At the r2SCAN+rVV10 level, the reaction Si-H* + Ru(EtCp)(dmpd) → Si-Ru(EtCp)* + Hdmpd (ligand exchange on a hydrogen-ended surface; dmpd = 2,4-dimethylpentadienyl) on 2×1-reconstructed Si(100) with each dimer atom terminated by one H (1.18 nm² cell) shows a ZPE correction to the activation barrier, relative to the adsorbed state of 0.05 eV, a zero-point energy correction to the transition-state energy relative to the separated reactants of 0.05 eV, a zero-point vibrational energy (ZPVE) correction to the adsorption energy of the reactant before it reacts of 0.00 eV and a zero-point correction to ΔE_rxn, from the separated reactants to the separated products of 0.06 eV.
At the r2SCAN+rVV10 level, the etch step (*NH)(*O)2SiF + CH3F(g) → (*NH)(*O)SiF2 + *OCH3 (CH3F breaking the Si-O back bond; NH in place of one of the site's O neighbours) on hydroxylated α-cristobalite SiO2(101) (4.9 OH/nm², single silanols) (1.63 nm² cell) shows a zero-point energy correction to the barrier relative to the adsorbed reactant of -0.06 eV, a ZPE correction to the transition-state energy relative to the separated reactants of -0.01 eV, a zero-point vibrational energy (ZPVE) correction to the pre-reaction adsorption energy of 0.04 eV and a zero-point energy correction to the reaction energy relative to the separated reactants of 0.10 eV.
At the r2SCAN+rVV10 level, the reaction O-H* + HfCl4 → O-HfCl3* + HCl (first ligand exchange) on β-phase Si3N4(0001) with surface group densities of 6.0 nm⁻² (OH) and 6.0 nm⁻² (NH) (1.50 nm² cell) shows a ZPE correction to the activation barrier, relative to the adsorbed state of -0.01 eV, a zero-point energy correction to the transition-state energy relative to the separated reactants of 0.00 eV, a zero-point vibrational energy (ZPVE) correction to the adsorption energy of the reactant before it reacts of 0.01 eV and a zero-point correction to ΔE_rxn, from the separated reactants to the separated products of -0.14 eV.
According to r2SCAN+rVV10, the etch step (*Si)2(*SiH)GeH + HF(g) → (*Si)(*SiH)GeHF + *SiH (HF breaking the Ge-Si back bond) on Si0.5Ge0.5(100)-(2×1), with one H on each dimer atom (at a site where one Ge atom starts bonded to H at 1.54, Si at 2.40, Si at 2.41, Si at 2.44 Å, 1.22 nm² cell) (remark: one random arrangement of the alloy) has a ZPE correction to the activation energy from the adsorbed state of -0.11 eV, a zero-point energy correction to the transition-state energy, relative to the separated reactants of -0.07 eV, a ΔZPE_ads (before reaction) of 0.04 eV and a ZPE correction to the reaction energy (separated reactants → product) of 0.01 eV.
According to r2SCAN+rVV10, the reaction SiH3* → SiH* + H2(g) (elimination from an adsorbed fragment; the group's H leaves with one of its own H atoms) at two bonded surface atoms (Ge-SiH3 and Ge-H) on otherwise H-covered Ge(110) (1.36 nm² cell) (remark: the saddle covers only part of the step) has a ZPE correction to Ea of -0.11 eV.
According to r2SCAN+rVV10, the reaction H* + H* → H2(g) (recombinative desorption) at two bonded surface atoms (Ga-H and N-H) on otherwise clean Al0.25Ga0.75N(10-10) (1.29 nm² cell) (remark: one random arrangement of the alloy) has a ZPE correction to Ea of -0.15 eV and a ΔE_ZPE of the reaction, with the products at infinite separation of -0.24 eV.
According to r2SCAN+rVV10, the reaction SiMe3* → SiMe2* + Me* (further dissociation; following SiMe3(NMe2) → SiMe3* + NMe2*; the grafted Si is bonded to three Ru of the surface) on clean Ru(0001) (1.01 nm² cell) has a ZPE correction to Ea of -0.01 eV and a zero-point vibrational energy (ZPVE) correction to the reaction energy of -0.02 eV.
According to r2SCAN+rVV10, the reaction NH2* → NH* + H* (decomposition of an adsorbed fragment; the group's H moves to a surface Si atom that is two bonds from its site) at two neighbouring atoms of a step's edge (Si-NH2 and bare Si) on otherwise H-terminated 4H-SiC(000-1) with bilayer steps (2.62 nm² cell) has a ZPE correction to Ea of -0.17 eV and a zero-point vibrational energy (ZPVE) correction to the reaction energy of -0.12 eV.